First-principles data

Q: What does r2SCAN-D4/SMD//B3LYP-D4 with 12 explicit outer waters give for the aqueous equilibrium [Fe(H2O)6]³⁺ + C3H3N2⁻ ⇌ [Fe(C3H4N2)(OH)(H2O)4]²⁺ + H2O (ligand, in any protonation state: imidazole) (remark: the same calculation in ωB97M-V/SMD missed its lab check; the method's mean absolute error on like measurements is 1.9 log units; a structure keeps a stray imaginary mode)?
A: The log K for binding at 25 °C is 17.3.

Task: estimate the LAK on r2SCAN geometries result for an O atom (bonded to 2 Ga and 1 Zn; 2.57 Å from the defect) at an O vacancy holding two H (charge +2; as one H on metal and a hydroxyl; the missing O was bonded to 1 Ga and 2 Zn; nearest metals Ga at 2.1 Å, Zn at 2.2 Å, Zn at 2.5 Å, Zn at 3.3 Å and Ga at 3.9 Å) in InGaZnO4 in a low-density amorphous state at 5.53 g/cm³ (remark: such values missed their lab check; a learned potential made the glass).
Answer: ¹⁷O quadrupolar coupling constant C_Q 5.11 MHz